DFT results

crystal & space group & system & theory & remark & ΔE relative to Cmmm [meV/atom] \\
\hline
U3O8 & P-62m & started as P-62m & HSE12s & doubtful: it includes the strain energy of another functional's geometry & 74.53 \\